Simulation summary

Formula; Space group; Case; Functional; Remark; Surface energy [J/m²]
LiFeF4; Cmmm; (100) surface, 9.7 Å thick; PET-OMat-S (machine-learned potential); not the ground state; 1.57